First-principles data

Crystal  Symmetry  Case  Method  Remark  Dissolution energy neglecting zero-point vibrations [eV]  Solution energy including r2SCAN zero-point energy [eV]
IrAl  Pm-3m  Cl trapped at a vacancy of Al, Cl next to 8 Ir and 6 Al, including the vacancy's formation, Cl taken from HCl with release of H2, removed Al referred to the pure element  RPBE on rescaled r2SCAN geometries  not checked against measurements; the real crystal is probably full of vacancies, unlike this ideal one  6.31  6.30